First-principles data

At the r2SCAN+rVV10 level, Pt(MeCp)Me3 adsorbed on bare Rh(111) (intact molecule, surface coverage 1.01 nm^-2) (remark: partly dissociated, with a bond stretched by over 18%) shows a shortest Pt-Rh bond length between adsorbate and surface of 2.61 angstrom, a shortest C-Rh bond length between adsorbate and surface of 2.07 angstrom, a shortest H-Rh bond length between adsorbate and surface of 1.90 angstrom, a largest change in Pt-C bond length on adsorption of 1.976 angstrom, a largest C-C bond length change upon adsorption of 0.090 angstrom and a largest change in C-H bond length on adsorption of 0.052 angstrom.